Simulation summary

r²SCAN+rVV10 predicts that BaRhAuSb2 (P4/nmm) has a mean Bader basin volume (Ba) of 25.2 Å³, a mean Bader basin volume (Rh) of 21.9 Å³, a mean Bader basin volume (Au) of 24.7 Å³ and a mean Bader basin volume (Sb) of 24.8 Å³.
r²SCAN+rVV10 gives Fr2LiNbS4 (P-1) a volume of 31.5 Å³/atom.
DFT-r2SCAN predicts that Pt2PdGe (Fmmm) has a resistivity times mean free path along worst axis of 65.7 ×10⁻¹⁶ Ω m².
DFT-r2SCAN predicts that Sr2MnCu3Ge4 (P-4m2) has a resistivity times mean free path along worst axis of 248 ×10⁻¹⁶ Ω m².
r²SCAN+rVV10 gives Fr2Tl3Br5 (C2/m) a hole mass (at 10° from the normal to the bc plane) of 1.3 m_e, a hole mass (at 10° from c) of 4.2 m_e and a hole mass (along b) of 5.1 m_e.
r²SCAN+rVV10 gives PdAu2Te4 (Imma) an electrons per atom (filled shells, Te 5p) of 4.2 and a band centre from the Fermi level (filled shells, Te 5p) of -3.30 eV.
DFT-r2SCAN gives Y6CoNi (Pmc21) a log moment slope with log volume of 3.27 and a hydrostatic bulk modulus of 51.7 GPa.
r²SCAN+rVV10 gives NpBr4 (P2/c) a mean electron mass of 7.20 m_e.
DFT-r2SCAN predicts that Mg3Ir2Al (Fd-3m) has a bulk modulus of 116 GPa.
r²SCAN+U predicts that Ni2PuO6 (Pnnm) has a calculated band gap with spin-orbit coupling of 0.00 eV.
DFT-r2SCAN predicts that Ca3Pb(CO3)4 (R32) has a hole mass (in the ab plane) of 4.6 m_e and a hole mass (along c) of 8.4 m_e.
DFT-r2SCAN predicts that Y3Rh4In (R-3m) has a volume of 19.0 Å³/atom.
r²SCAN+rVV10 predicts that KInSiSe2S (C2/m) has a quadrupole coupling size (S) of 19.0 MHz and a highest NQR line (S) of 10.3 MHz.
r²SCAN+rVV10 gives LiCdCl3 (P21/m) a calculated band gap of 4.41 eV.
DFT-r2SCAN predicts that PaNpVO6 (P-31c) has an electron density of states mass of 1.8 m_e, an effective density of conduction states at 300 K of 5.8e+19 per cm³, a distance to the next conduction band of its spin of 0.09 eV, a distance to the conduction bottom of the other spin of 0.97 eV, a hole mass of 3.6 m_e and a hole density of states mass of 3.3 m_e.
DFT-r2SCAN predicts that TbCuAl (P-62m) has an interband ε2 (3 eV) of 13 and an interband ε2 (5 eV) of 7.1.
DFT-r2SCAN predicts that CsPF6 (R-3m) has a volume of 16.9 Å³/atom.
r²SCAN+rVV10 predicts that KSnBrF2 (P21/m) has a hole mass (along [10−1]) of 1.7 m_e, a hole mass (at 10° from [101]) of 3.2 m_e and a hole mass (along b) of 3.2 m_e.
DFT-r2SCAN gives Cu2Si (Immm) a mean Bader charge (Cu) of -0.02 e and a mean Bader charge (Si) of 0.04 e.
DFT-r2SCAN gives wurtzite MnSe a bulk modulus of 52 GPa.
DFT-r2SCAN gives HfTaIr6 (P4/mmm) a states at the Fermi level of 0.44 per eV per atom.
r²SCAN shifted to the HSE06 gap predicts that MgCd2WO6 (P21/c) has a refractive index at long wavelengths of 2.21, an electronic permittivity of 4.87, a refractive index at 589 nm of 2.29, a birefringence at long wavelengths of 0.042, a birefringence at 589 nm of 0.048 and a Abbe number of 20.
DFT-r2SCAN predicts that Sr2AgZn3 (Imm2) has a mean Bader charge (Sr) of 1.36 e, a mean Bader charge (Ag) of -0.93 e and a mean Bader charge (Zn) of -0.60 e.
DFT-r2SCAN gives the 99Ru Mössbauer spectrum of Ba10TiRu4O20 (Fmm2) a mean isomer shift against Ru metal of -0.37 mm/s.
DFT-r2SCAN predicts that Co8Al (I4/mmm) has a bulk modulus of 197 GPa.
DFT-r2SCAN predicts that Mg2AgBi (P4/mmm) has a states at Fermi level with spin-orbit coupling of 0.37 per eV per atom.
DFT-r2SCAN predicts that LaRh3Sn2 (Imma) has an absorption of a small sphere in water (400 to 700 nm) of 18 μm²/μm³ and an absorption of a small sphere in water (700 to 1350 nm) of 4.4 μm²/μm³.
DFT-r2SCAN gives ordered LaPd2Ge0.5Si1.5 (P-4m2) a unscreened plasma energy of free electrons of 4.67 eV, a least unscreened plasma energy over polarisations of 2.87 eV, a lowest plasmon of 14.96 eV, a plasmonic quality −ε1/ε2 at 633 nm of 0.31, a sunlight absorbed by an opaque piece of 41 % and a daylight through a 10 nm film of 36 %.
DFT-r2SCAN predicts that LaScGaAl (F-43m) has an energy of formation of -0.46 eV/atom.
DFT-HSE06 gives Cs2PaBr5Cl (I4mm) a calculated least direct gap of 3.31 eV.
r²SCAN+rVV10 gives Rb5OBrCl2 (Immm) a distance to the next valence band of 0.64 eV.
DFT-r2SCAN gives KCuHfSeS2 (Cmcm) an electron mass (along a) of 0.27 m_e, an electron mass (along c) of 3.9 m_e and an electron mass (along b) of 15 m_e.